Simulation summary

We ran DFT-r2SCAN on TiRuP (space group P-62m, #189) (remark: not checked against measurements; the lattice has imaginary phonons at 295 K in one or more functionals) and found that its ballistic conductance per unit area across the (0001) plane is 0.750 ×10¹⁵ S/m², its ballistic conductance per unit area across the (10-10) plane is 0.327 ×10¹⁵ S/m², its ballistic conductance per unit area across the (11-20) plane is 0.325 ×10¹⁵ S/m², its ballistic conductance per unit area across the (10-11) plane is 0.659 ×10¹⁵ S/m² and its ballistic conductance per area, mean over all planes is 0.506 ×10¹⁵ S/m². When La3Rh4Ge4 (space group Immm, #71) (structure optimized with r2SCAN, axes chosen so that c > b > a) is calculated with DFT-PBEsol, the ballistic conductance per unit area across the (001) plane is 0.201 ×10¹⁵ S/m², the ballistic conductance per unit area across the (100) plane is 0.394 ×10¹⁵ S/m², the ballistic conductance per unit area across the (010) plane is 0.357 ×10¹⁵ S/m², the ballistic conductance per unit area across the (110) plane is 0.374 ×10¹⁵ S/m², the ballistic conductance per unit area across the (101) plane is 0.393 ×10¹⁵ S/m² and the ballistic conductance per unit area across the (011) plane is 0.354 ×10¹⁵ S/m².